HfTa4W2C7 (space group R3m), (0001) biaxial strain, ε = +1.5%
functional: r²SCAN
density of states within about 0.4 eV of the Fermi energy: 0.321 states/eV per atom
strain energy: 8.282 meV atom⁻¹
average in-plane normal stress (+ tensile, − compressive): 7.710 GPa

CuFeSeTe (space group Pmm2)
functional: rev-vdW-DF2
remark: doubtful
density of states within about 0.4 eV of the Fermi energy: 0.421 states/eV per atom

Nb4AlC3 (space group P6_3/mmc), (11-20) biaxial strain, ε = -0.75%
functional: r²SCAN
density of states within about 0.4 eV of the Fermi energy: 0.288 states/eV per atom
strain energy: 2.235 meV atom⁻¹
average in-plane normal stress (+ tensile, − compressive): -3.542 GPa

Zr4Al3C6 (space group P63/mmc), at 10 GPa
functional: r²SCAN
density of states within about 0.4 eV of the Fermi energy: 0.084 states/eV per atom